| crystal | symmetry | system | theory | remark | highest optical phonon frequency at Γ [cm-1] |
|---|---|---|---|---|---|
| tetragonal ordered Cd0.25Hg0.25Zn0.5Se | P-42m, tetragonal | applied [110]–[001] shear of +1.5% | Stillinger-Weber (force field) | without LO-TO splitting | 312 |